C<sub>2</sub>H<sub>5</sub> adsorbed on Ru(0001) already carrying 2.9 CH<sub>2</sub>CHCH<sub>2</sub> adsorbates per square nanometre, 1.02 nm² cell; rev-vdW-DF2; net Bader charge of the adsorbate: -0.30 e; change in surface work function after adsorption: -0.13 eV; largest harmonic frequency of the adsorbed species: 2989 cm-1
TaF<sub>5</sub>/Si-terminated TaSi<sub>2</sub>(10-12) with an Ta precoverage of 17.7 nm⁻², 1.53 nm² cell; rev-vdW-DF2 (remark: an adsorbed state may be short-lived; the layer has a lower arrangement that the search missed); net Bader charge of the adsorbate: -1.77 e; change in surface work function after adsorption: 0.25 eV; largest harmonic frequency of the adsorbed species: 609 cm-1
AlH(CH3)2 adsorbed on Al-terminated θ-CuAl2(001) precovered with 2.2 dmap per nm², 1.83 nm² cell, dmap: 1-dimethylamino-2-propoxide; rev-vdW-DF2 (remark: the layer rearranges into a higher form than its reference, and a lower one may exist); net Bader charge of the adsorbate: -0.06 e; change in surface work function after adsorption: 0.38 eV; largest harmonic frequency of the adsorbed species: 3001 cm-1
SiH<sub>3</sub>N(CH<sub>3</sub>)<sub>2</sub> adsorbed on the CH<sub>3</sub>-precovered Si-terminated NbSi<sub>2</sub>(10-12) surface (7.8 CH<sub>3</sub>/nm²), 1.53 nm² cell; rev-vdW-DF2 (remark: the surface itself rearranges; may include a further rebuilding of the surface); net Bader charge of the adsorbate: 0.01 e; change in surface work function after adsorption: -0.17 eV; largest harmonic frequency of the adsorbed species: 3005 cm-1
Ni(dmap) adsorbed on Ni/Si-terminated NiSi(111) precovered with 10.4 O per nm², 1.16 nm² cell, dmap: 1-dimethylamino-2-propoxide; rev-vdW-DF2 (remark: the surface itself rearranges; the layer rearranges into a lower form than its reference; the layer has a lower arrangement that the search missed; the search may have missed a lower arrangement of the layer; may include a further rebuilding of the surface); net Bader charge of the adsorbate: -0.85 e; change in surface work function after adsorption: -1.48 eV; largest harmonic frequency of the adsorbed species: 3072 cm-1
CH<sub>3</sub>O on Ir(100); rev-vdW-DF2; net Bader charge of the adsorbate: -0.38 e; work function shift on adsorption at 1 adsorbate per 1.19 nm²: -0.47 eV; largest harmonic frequency of the adsorbed species: 3017 cm-1
HCO adsorbed on Mo(110) precovered with 10.7 CO per nm², 1.12 nm² cell; rev-vdW-DF2; net Bader charge of the adsorbate: -1.02 e; change in surface work function after adsorption: 0.00 eV; largest harmonic frequency of the adsorbed species: 2991 cm-1
cyclo[C(CCH)CCHCHCH]/Rh(211) with 15.0 O/nm² preadsorbed, 1.07 nm² cell; rev-vdW-DF2 (remark: the surface itself rearranges; the search may have missed a lower arrangement of the layer); net Bader charge of the adsorbate: 0.12 e; change in surface work function after adsorption: -1.11 eV; largest harmonic frequency of the adsorbed species: 3362 cm-1
Al(CH<sub>3</sub>)<sub>3</sub>Cl on Al-terminated NiAl(100); rev-vdW-DF2 (remark: a bond is so stretched that an adsorbate may be little more than its pieces; some starts fell apart, so it may be short-lived); net Bader charge of the adsorbate: -1.21 e; work function shift on adsorption at 1 adsorbate per 1.0 nm²: -0.23 eV; largest harmonic frequency of the adsorbed species: 3025 cm-1
CoCp(CO)2 adsorbed on bare Pt(111), coverage 0.94 per nm², intact; r2SCAN+rVV10 (remark: the program warned about an electronic state); net Bader charge of the adsorbate: 0.23 e; Φ(with adsorbate) − Φ(without adsorbate): -1.02 eV
Pt(CH3)3Cp adsorbed on Si-terminated PtSi(011) (axes b < a < c) precovered with 15.8 Si per nm², 1.58 nm² cell; rev-vdW-DF2 (remark: the search may have missed a lower arrangement of the layer); net Bader charge of the adsorbate: -0.03 e; change in surface work function after adsorption: -0.35 eV; largest harmonic frequency of the adsorbed species: 3158 cm-1
SiHCl<sub>3</sub> adsorbate on a tetragonal WSi<sub>2</sub>(112) slab with Si termination and a pre-existing Cl adlayer of 8.0 atoms nm⁻², 1.24 nm² cell; rev-vdW-DF2 (remark: the surface itself rearranges; the layer rearranges into a lower form than its reference; may include a further rebuilding of the surface); net Bader charge of the adsorbate: 0.01 e; change in surface work function after adsorption: 0.17 eV; largest harmonic frequency of the adsorbed species: 2227 cm-1